Simulation summary

- NaBiO3 (space group R3c): r2SCAN+U net magnetic moment μ 0.0 μB per atom
- Th2Ni2In (space group P4/mbm), (201) slab, nonmagnetic calculation: r2SCAN+rVV10 E_surf 1.5 J/m^2
- BaPtP (space group P-6m2): DFT (r2SCAN) heat of formation -1.2 eV/atom
- Dy3IrPt2Sn3 (space group P-62m), (11-21) slab: PET-MAD E_ads(CH4, molecular) (MLIP energies and geometries) -0.31 eV, dissociative adsorption energy of CH4 with fragments on neighboring sites, relaxed and evaluated with a machine-learned potential -0.32 eV
- AcSi2 (space group P6/mmm), (20-21) slab: DFT (PBE) E_surf 0.8 J/m^2
- LiGaSnO4 (space group P4122), (110) slab: band alignment in G0W0 (on r2SCAN's bands) G₀W₀ ionisation potential (IP) 8.43 eV, EA (G0W0, most stable surface) 2.89 eV
- SiGe:Al (10% Ge, N_Al = 10^19.8 cm⁻³, T_growth = 900 °C): VASP (PBEsol) log10 of the free hole concentration p in cm⁻³ 19.80, EA − EV 0.0286 eV, chemical-potential supersaturation 0.150 eV
- TaAs (space group P-6m2), (20-21) slab: r2SCAN+rVV10 E_surf 2.4 J/m^2
- BaMo2As2 (space group P4/mbm): DFT (r2SCAN) heat of formation -0.6 eV/atom
- PrScPt (space group I4/mmm), nonmagnetic calculation: DFT (r2SCAN) heat of formation -1.0 eV/atom
- GaAlSb2 (space group P-4m2): r2SCAN+rVV10 density ρ 4.90 g cm⁻³, signed distance to the hull of all other phases (positive above) 4 meV/atom, cohesion energy 3.31 eV/atom
- ordered HfVAs0.5P0.5 (space group Cmmm), (010) slab: PET-MAD, on a structure that it relaxed and DFT didn't hydrogen adatom adsorption energy Ead predicted by an ML potential on its own relaxed structure -0.26 eV